Crystal & Symmetry & Theory & Computed smallest valence-to-conduction band gap at the same k-point [eV] \\
\hline
ordered Ga$_{0.2}$Al$_{0.8}$P & Imm2 & GGA-PBEsol & 1.486 \\